First-principles data

compound & system & method & remark & ΔE$_{B}$(N 1s) relative to N bound to 3 H in NH$_{3}$(g) [eV] \\
\hline
hydroxylated α-cristobalite SiO$_{2}$(101) (single silanols, 4.9 OH/nm²) & N atom (in AlClH2N; bonded to 2 H and Al; accepting an H bond from O) of the adsorbed product of the step O-AlCl2* + NH3 → O-AlCl(NH2)* + HCl (earlier: AlCl3 monomer binds at O-H and loses Cl as HCl), coverage 0.61 per nm² & PBEsol ΔSCF on r2SCAN+rVV10 geometries & not checked against measurements; the product may have lower forms & -1.20 \\